{"compound": "Ga2Se2Te", "space_group": "R3m", "method": "optB88-vdW", "ΔHf [eV atom⁻¹]": -0.37}
{"compound": "MgCd3Se2Te2", "space_group": "Amm2", "method": "r2SCAN+D4", "harmonic mean of the directional hole effective masses [m_0]": 0.291}
{"compound": "Zr2MoWGe4Si4", "space_group": "C222", "method": "DFT (LDA)", "mean density of states in a window of roughly ±0.4 eV centred on EF [states/eV per atom]": 0.263}
{"compound": "Ba4Cd2Bi3As", "space_group": "Cm", "method": "DFT-HSE06", "computed band gap [eV]": 0.41}
{"compound": "PdNi3Si4", "space_group": "Amm2", "system": "+2% (100) biaxial strain", "method": "r2SCAN+rVV10", "volume per atom [Å³ per atom]": 12.1}
{"compound": "Mg2Hf2Zr", "space_group": "I4/mmm", "method": "DFT-PBEsol", "lowest zone-center optical phonon frequency (negative if imaginary) [cm-1]": 72.44}
{"compound": "RbCdSbBr3Cl3", "space_group": "P1", "system": "+1.6% uniaxial strain along [100]", "method": "DFT-r2SCAN", "lowest zone-center optical phonon frequency (negative if imaginary) [cm-1]": 23.95, "orientationally averaged electronic relative permittivity εr,∞": 3.239, "static refractive index n(0) averaged over directions": 1.800}
{"compound": "FeNi2MgN", "space_group": "P4/mmm", "method": "DFT-PBEsol", "ΔHf [eV atom⁻¹]": -0.23}
{"compound": "ordered MgSe0.5Te0.5", "space_group": "R-3m", "method": "PBEsol on HSE06 bands + spin-orbit coupling", "electron mobility (directional average, 300 K) [cm2/V·s]": 176.4, "mobility of electrons within the basal plane at T = 300 K [cm2/V·s]": 178.1, "electron mobility parallel to c at 300 K [cm2/V·s]": 173.0, "orientation-averaged mobility of holes at 300 K [cm2/V·s]": 60.58, "hole mobility perpendicular to the c axis at 300 K [cm2/V·s]": 87.15, "μh along c at 300 K [cm2/V·s]": 7.458}
{"compound": "NbPt2", "space_group": "Immm", "method": "PET-MAD-S 1.6 (machine-learned potential)", "ΔHf [eV atom⁻¹]": -0.77}
{"compound": "ScMnFe2Co2", "space_group": "Imm2", "method": "DFT-PBEsol", "mean density of states in a window of roughly ±0.4 eV centred on EF [states/eV per atom]": 0.964, "electron spin polarization in an energy window around EF [%]": -14.53, "VRH shear modulus G [GPa]": 73.61, "Young's modulus (Voigt–Reuss–Hill average) [GPa]": 188.7, "highest zone-center phonon frequency of the computed cell [cm-1]": 391.6, "largest atomic spin magnetic moment [μ_B]": 3.437}
{"compound": "MgZnCdSe3", "space_group": "P21", "method": "DFT-PBEsol", "compression modulus [GPa]": 54}
{"compound": "Zn2Hg2Se2STe", "space_group": "Pm", "method": "DFT-r2SCAN", "remark": "doubtful: the gap is so narrow that the bands may be inverted", "effective mass of electrons [m_0]": 0.05}
{"compound": "GaAl6P4As3", "space_group": "R3m", "system": "+1% (11-20) biaxial strain", "method": "GFN1-xTB (tight binding)", "strain energy Es [meV atom⁻¹]": 1.788, "average in-plane stress (σxx + σyy)/2 (tensile > 0) [GPa]": 1.310}
{"compound": "Mg2Hg2SSe3", "space_group": "P3m1", "system": "-2% biaxial strain in the (10-10) plane", "method": "DFT-HSE06", "volume per atom [Å³ per atom]": 26.5}
{"compound": "Al2B3As3Sb2", "space_group": "Imm2", "system": "under an applied pressure of 8 GPa", "method": "DFT (LDA)", "volume per atom [Å³ per atom]": 17.0}
{"compound": "Ga2SnS", "space_group": "I-42d", "method": "DFT-r2SCAN", "effective mass of electrons [m_0]": 0.05}
{"compound": "NiPt3Si8", "space_group": "Pm-3m", "method": "DFT-r2SCAN", "lowest zone-center optical phonon frequency (negative if imaginary) [cm-1]": 80.69}
{"compound": "VWC", "space_group": "P31m", "method": "PET-OMAD-S (machine-learned potential)", "volume per atom [Å³ per atom]": 11.5}
{"compound": "VPbO2", "space_group": "R-3m", "system": "+1% uniaxial strain along [1-100]", "method": "CHGNet 0.3.0 (machine-learned potential)", "volume per atom [Å³ per atom]": 15.0}
{"compound": "Ta2HfSi2C5", "space_group": "P3m1", "method": "PET-MAD-S 1.6 (machine-learned potential)", "volume per atom [Å³ per atom]": 12.9}
{"compound": "BaMg2N2", "space_group": "P-3m1", "system": "at 6 GPa", "method": "DFT-r2SCAN", "remark": "without LO-TO splitting", "highest Γ-point phonon frequency [cm-1]": 528}
{"compound": "VNbN2", "space_group": "Pmm2", "system": "on the lattice of TaNbN2", "method": "DFT-HSE06", "computed band gap [eV]": 0.00}
{"compound": "Sr2ZrAlO6", "space_group": "Fm-3m", "method": "DFT (LDA)", "mean density of states in a window of roughly ±0.2 eV centred on EF [states/eV per atom]": 0.442}